DFT results

Crystal & Symmetry & Case & Functional & Remark & Result & observed \\
\hline
In3Ga5P8 & Fmm2 & Ge substituting for Ga (site 1 of 4), 1 in 10 & HSE06 hybrid DFT & doubtful: it includes the strain energy of another functional's geometry & substitution energy 2.0 eV & - \\
ordered MoS0.6Se1.4 & Cm, #8 & - & PET-OMAD-S+D3(BJ) (machine-learned potential) & - & formation enthalpy -0.8 eV/atom & - \\
AlCLu & P21/m, #11 & - & HSE06 hybrid DFT & - & calculated energy gap 0.0 eV & - \\
Al2AsGaIn3Sb5 & P1, #1 & - & HSE06 hybrid DFT & - & average distance from In to its 4 nearest neighbors 2.789 angstrom & - \\
Ga6SSeTe4 & - & V_Te× (site 4 of 4) in a sheet, 60 atoms per supercell & r²SCAN+D4 & doubtful & electron affinity χ 4.3 eV & - \\
TiMnRuSn & F-43m & (110) surface, 8.7 Å film & r2SCAN meta-GGA & doubtful & density of states within about 0.2 eV of the Fermi energy 0.610 states/eV per atom; spin polarisation near the Fermi level -10.79 %; highest spin moment of any atom 3.775 μB & - \\
Hg3STe2(010) surface & Cmc21, #36 & 3.8 Å thick & HSE06 hybrid DFT & - & ionization potential 5.6 eV & - \\
SrAgP & P63/mmc & (11-20) surface, 8.7 Å film & PET-OMAD-S+D3(BJ) (machine-learned potential) & - & γ_surf 1.4 J m-2 & - \\
NiPtAl2O8 & Pmmm & - & DFT (PBEsol) & - & formation enthalpy -1.5 eV/atom & - \\
PtSi2Zr(001) surface & Cmcm, #63 & 3.9 Å thick & r²SCAN+SOC & - & density of states within about 0.2 eV of the Fermi energy 0.487 states/eV per atom & - \\
Ba8H2OSb4 & I4/mmm, #139 & V_Ba× (next to 4 H), 30 atoms per supercell & TASK & doubtful: the moment doesn't fit the electron count, so bands are partly filled on this k-mesh & total spin moment ms of the cell 1.235 μB; highest spin moment of any atom 0.098 μB & - \\
CsCl-type FK(110) surface & - & 11.2 Å thick & HSE06 hybrid DFT & - & ionization potential 6.8 eV & FK (Fm-3m): ionisation energy 10.44 eV (photoelectric threshold) \\
CsLiPbSe2(110) surface & C2/m, #12 & 8.6 Å thick & PBEsol+D3 & doubtful: it includes the strain energy of another functional's geometry & γ_surf 0.3 J m-2 & - \\
AsMoP3Ta3 & Amm2, #38 & - & MGGAC & - & density of states within about 0.4 eV of the Fermi energy 0.323 states/eV per atom & - \\
C4Hf2SiZr & P3m1, #156 & V_Hf× (site 2 of 2), vs. pure elements, 32 atoms/cell & DFT (PBEsol) & - & E_f 8.4 eV & - \\
Ta3Nb4CN6 & I4mm & O substituting for N (site 3 of 6), 16.7% O & rev-vdW-DF2 & - & density of states within about 0.4 eV of the Fermi energy 0.415 states/eV per atom & - \\